Calculated properties

PET-OMat-S (machine-learned potential) gives NaLaSSe (R3m) a shear modulus (Hill average) of 20.15 GPa, a Young's modulus (Hill average) of 50.59 GPa, an elastic constant C11 of 77.78 GPa, an elastic constant C12 of 24.45 GPa, an elastic constant C13 of 19.04 GPa and an elastic constant C33 of 43.57 GPa.